Calculated properties

formula, case, method, remark, result
amorphous InGaZnO_x (In/Ga/Zn molar ratio 2/2/1), "O atom (bonded to 2 In, 1 Ga and 1 Zn at 1.87 to 2.59 Å), sample 2, generated by quenching, no defect introduced", r2SCAN, such values missed their lab check; a learned potential made the glass, oxygen-17 quadrupolar coupling C_Q -3.21 MHz; asymmetry parameter η of the electric field gradient tensor 0.83
Ga2O3 in the amorphous state, "O atom (bonded to 3 Ga at 1.83 to 1.94 Å), sample 3, generated by quenching, no defect introduced", r2SCAN with semicore states, such values missed their lab check; a learned potential made the glass, oxygen-17 quadrupolar coupling C_Q 6.35 MHz